First-principles data

Mg3NiIn (C2/m) / r2SCAN meta-GGA / real part of the relative permittivity at 633 nm -12 / ε″(633 nm) 20
Ti₂FeAu (P4/mmm) / r2SCAN meta-GGA / reflectivity (450 nm) 48 % / reflectivity (550 nm) 49 % / reflectivity (633 nm) 49 % / reflectivity (650 nm) 50 %
SrPd₅Te₂ (Immm) / r2SCAN meta-GGA / CIE 1976 lightness 71 / CIELAB a* -2 / color parameter b* 6 / C* value in CIELAB color space 6
CsK₂Sn₂Cl₇ (Imm2) / r2SCAN+rVV10 / enthalpy of formation -1.75 eV/atom
C10H5F5Fe (P21/m) / r2SCAN+rVV10 / enthalpy of formation -0.39 eV/atom
KSrPrBr₆ (P3̄1c) / r2SCAN+rVV10 / shortest Pr–Br distance 2.92 Å / shortest Sr–Br distance 3.03 Å / shortest K–Br distance 3.26 Å
La₂IrIn (P4/mmm), 193Ir nuclear gamma resonance (NGR) spectrum / r2SCAN meta-GGA / Ir Mössbauer isomer shift with respect to iridium metal 2.31 mm/s
MnRu₂ (Cmcm) / r2SCAN meta-GGA / Mn 3d orbital occupancy per atom 5.6 / mean energy of the filled manganese 3d states measured from the Fermi level -2.73 eV / Ru 4d orbital occupancy per atom 7.3 / mean energy of the filled ruthenium 4d states measured from the Fermi level -2.93 eV